Formula; System; Functional; Remark; Log10 of the rate constant of the reaction from the adsorbed state in s⁻¹ (250 °C)
CpCo(CO)2-exposed amorphous SiO2 (4.1 OH·nm⁻²) carrying O-Co(CO)2* from reaction with O-H*, with CpH released; reaction Co(CO)2* + H2 → CoH(CO)2* + H* (with that H on an atom that held the fragment), 1.45 nm² surface unit cell, gas-phase pressure of 10 Pa; transition-state theory on optB88-vdW//r2SCAN+rVV10; "not checked against measurements; a higher saddle may lie on the way; a lower path may exist; one patch of a glass that a learned potential made; other bonds change too; the precursor's own reaction is doubtful; the slab has a lower form; with estimated vibrations"; 4.0
amorphous HfO2 with 6.7 OH per nm²; "reaction O-[C2H6ClSi]* + HfCl4 → O-HfCl3* + [C2H6ClSi]Cl at a full inhibitor layer of dichlorodimethylsilane (bound by SiMe2Cl2 + H* → SiC2H6Cl* + HCl; 3.3 per nm²), less one molecule per cell,, 1.19 nm² cell, gas at 10 Pa"; transition-state theory on ωB97M-V//r2SCAN+rVV10; "not checked against measurements; an unconfirmed saddle; one patch of a glass that a learned potential made; with estimated vibrations"; -6.2